monoclinic BaAsS3 (space group P21/c) by r2SCAN+rVV10 shifted to the HSE06 gap => RI at 589 nm (along b) 2.40, refractive index at 589 nm nearly parallel to a* 2.43, refractive index at 589 nm at 9° to the c axis 2.46
monoclinic Ag2Ga2GeO6 (space group C2/m) by r2SCAN shifted to the HSE06 gap => n(589 nm, E ⊥ ab) 2.00, a-axis refractive index at 589 nm 2.03, RI at 589 nm (along b) 2.03
tetragonal RaCu2O4 (space group I41/a) by r2SCAN shifted to the HSE06 gap => index of refraction at 589 nm for light polarized perpendicular to the c-axis 3.02, refractive index nc at 589 nm 3.87
monoclinic Na5Mo2F13 (space group C2/m) by r2SCAN+U shifted to the HSE06 gap => n (λ = 589 nm, E at 29° to a) 1.52, RI at 589 nm (along b) 1.53, refractive index at 589 nm at 36° to the c axis 1.54